Within r²SCAN, the recoil ejection of F from the surface of initially bare cubic TaN(100), then modified (added F: 10.4 per nm²) (kick along the outward normal to the F atom, which has 1 F-Ta bond to the surface and is outermost, 0.77 nm² cell at 0 K) is found to have a F–Ta bond length to the surface before the recoil of 1.87 Å, a net atomic charge from Bader analysis of the F atom about to be kicked of -0.60 e and a mean Bader charge on the bonded Ta neighbors before the kick of 2.37 e.